1. HfZrAg2Ga2 (P-6m2), (10-12) surface: DFT (r2SCAN) (remark: on the Ag side of (10−12), with the saddle 0.54 eV below the gas) barrier to splitting gaseous NH3 in r2SCAN 0.00 eV
2. Tb₄HgS₂ (130) surface (#63): DFT (r2SCAN) (remark: on (130), with the saddle 0.29 eV below the gas) barrier to splitting gaseous NH3 in r2SCAN 0.00 eV
3. Sc₅ZrN₄ (100) surface (#12): DFT (r2SCAN) (remark: on (100), with the saddle 0.13 eV below the gas) barrier to splitting gaseous NH3 in r2SCAN 0.00 eV
4. Hf₂ZrC₂ (0001) surface (#166): DFT (r2SCAN) (remark: on (0001), with the saddle 0.70 eV below the gas) barrier to splitting gaseous NH3 in r2SCAN 0.00 eV
5. BaCuGa (10-11) surface (#187): DFT (r2SCAN) (remark: on the Ga side of (10−11), N next to Ba, H to Ba and Cu) barrier to splitting gaseous NH3 in r2SCAN 0.11 eV, barrier to splitting adsorbed NH3 in r2SCAN 0.69 eV, transition-state energy for splitting NH3 in r2SCAN 0.11 eV
6. half-Heusler NbCoSb (110) surface: DFT (r2SCAN) (remark: on (110), with the saddle 0.54 eV below the gas) barrier to splitting gaseous NH3 in r2SCAN 0.00 eV
7. Sc₃In₅ (221) surface (#65): DFT (r2SCAN) (remark: on (221), with the saddle 0.04 eV below the gas) barrier to splitting gaseous NH3 in r2SCAN 0.00 eV
8. ErMnGe (Pnma), (101) surface: DFT (r2SCAN) (remark: on (101), with the saddle 0.45 eV below the gas) barrier to splitting gaseous NH3 in r2SCAN 0.00 eV
9. HoGa (010) surface (#63): DFT (r2SCAN) (remark: on (010), with the saddle 0.13 eV below the gas) barrier to splitting gaseous NH3 in r2SCAN 0.00 eV
10. Zr₂Zn₃Al (0001) surface (#166): DFT (r2SCAN) (remark: on the Zr side of (0001), with the saddle 0.17 eV below the gas) barrier to splitting gaseous NH3 in r2SCAN 0.00 eV
11. Ti₃InN (100) surface (#221): DFT (r2SCAN) (remark: on the Ti2N side of (100), with the saddle 0.03 eV below the gas) barrier to splitting gaseous NH3 in r2SCAN 0.00 eV
12. DyCoSi2 (Cmcm), (131) surface: DFT (r2SCAN) (remark: on (131), with the saddle 0.04 eV below the gas) barrier to splitting gaseous NH3 in r2SCAN 0.00 eV
13. La₄Co₂Sn₅ (20-1) surface (#12): DFT (r2SCAN) (remark: on (20−1), with the saddle 0.31 eV below the gas) barrier to splitting gaseous NH3 in r2SCAN 0.00 eV
14. CaNbN₂ (10-14) surface (#166): DFT (r2SCAN) (remark: on (10−14), with the saddle 0.16 eV below the gas) barrier to splitting gaseous NH3 in r2SCAN 0.00 eV
15. CoNi₃Si₄ (011) surface (#6): DFT (r2SCAN) (remark: on the first side of (011), with the saddle 0.24 eV below the gas) barrier to splitting gaseous NH3 in r2SCAN 0.00 eV
16. MgCuSn (F-43m), (110) surface: DFT (r2SCAN) (remark: on (110), N next to Cu and Mg, H to Mg and Sn) barrier to splitting gaseous NH3 in r2SCAN 0.36 eV, barrier to splitting adsorbed NH3 in r2SCAN 1.38 eV, transition-state energy for splitting NH3 in r2SCAN 0.359 eV
17. Th6Mn23-type Hf₆Co₂₃ (110) surface: DFT (r2SCAN) (remark: on the Hf2Co11 side of (110), with the saddle 0.67 eV below the gas) barrier to splitting gaseous NH3 in r2SCAN 0.00 eV
18. Sc₄As₂O (001) surface (#139): DFT (r2SCAN) (remark: on (001), next to Sc) barrier to splitting gaseous NH3 in r2SCAN 0.19 eV, barrier to splitting adsorbed NH3 in r2SCAN 1.29 eV, transition-state energy for splitting NH3 in r2SCAN 0.194 eV
19. Sc₆In₂O (100) surface (#225): DFT (r2SCAN) (remark: on the Sc4O side of (100), with the saddle 0.19 eV below the gas) barrier to splitting gaseous NH3 in r2SCAN 0.00 eV
20. Y4ZrN5 (I4/m), (001) surface: DFT (r2SCAN) (remark: on (001), with the saddle 0.23 eV below the gas) barrier to splitting gaseous NH3 in r2SCAN 0.00 eV
21. Y₂HfCu₄Ge₄ (011) surface (#71): DFT (r2SCAN) (remark: on (011), with the saddle 0.01 eV below the gas) barrier to splitting gaseous NH3 in r2SCAN 0.00 eV
22. Ni₂ZnSb (110) surface (#225): DFT (r2SCAN) (remark: on (110), N next to Zn, H to Ni) barrier to splitting gaseous NH3 in r2SCAN 0.60 eV, barrier to splitting adsorbed NH3 in r2SCAN 1.30 eV, transition-state energy for splitting NH3 in r2SCAN 0.6 eV
23. MgCoSi₂ (010) surface (#63): DFT (r2SCAN) (remark: on (010), with the saddle 0.17 eV below the gas) barrier to splitting gaseous NH3 in r2SCAN 0.00 eV
24. Mo₁₂NiSi₃ (001) surface (#47): DFT (r2SCAN) (remark: on the Mo2Si side of (001), with the saddle 0.69 eV below the gas) barrier to splitting gaseous NH3 in r2SCAN 0.00 eV